Computed values

[DD-RSH-CAM] Sr2TaN3 [C2/c], As_N (site 1 of 4), substitution level 1/12: calculated widest band gap in the vicinity of the Fermi level = 3.443 eV, calculated E_LUMO − E_HOMO = 3.443 eV
[DFT-r2SCAN] YSc3In2N6 [C2]: calculated widest band gap in the vicinity of the Fermi level = 1.860 eV, calculated E_LUMO − E_HOMO = 1.860 eV
[DFT-HSE06] WO3 [P63/mcm], neutral Va_W, simulation box of 24 atoms: calculated widest band gap in the vicinity of the Fermi level = 1.644 eV, calculated E_LUMO − E_HOMO = 1.644 eV, net magnetic moment of the simulation cell (spin only) = 4 Bohr magnetons, maximum local spin moment = 0.827 Bohr magnetons [experimental value: undoped WO3 (phase not stated): band gap 2.7 eV (indirect, approximate)]
[revM06] Al7P4As3 [P1]: calculated widest band gap in the vicinity of the Fermi level = 3.485 eV, calculated E_LUMO − E_HOMO = 3.485 eV